DFT results

crystal, space group, system, theory, remark, result
Bi3SbTe6, -, "isolated sheet, +3.2% in-plane biaxial strain", HSE06@PBE, -, ionisation energy 5.67 eV
TaTi3C4, "Pm-3m, No. 221", -, SevenNet-0 (machine-learned potential), -, V/N 10.5 Å3/atom
NbSn2Se6, "C2/m, No. 12", with the lattice vectors of NbPt2Se6, DFT-LDA, -, mean density of states in a window of roughly ±0.2 eV centred on EF 0.294 states/eV per atom
Mn2SnSi, P-6m2, -, PET-OMat-S (machine-learned potential), without LO-TO splitting, top zone-centre optical mode 356 1/cm
Zr4Al2CN, P-3m1, -, PET-MAD-S 1.6 (machine-learned potential), -, C44 101.6 GPa
ZrTi7Si8, "Pmmm, No. 47", -, DFT (PBEsol), -, V/N 14.6 Å3/atom
BaCaNb2O6, "P4/mmm, No. 123", applied [001]–[110] shear of +3.6%, DFT (PBE), -, mean density of states in a window of roughly ±0.2 eV centred on EF 0.242 states/eV per atom
PtCoSi2, "Pmc2_1, No. 26", -, PET-OMat-S (machine-learned potential), without LO-TO splitting, top zone-centre optical mode 408 1/cm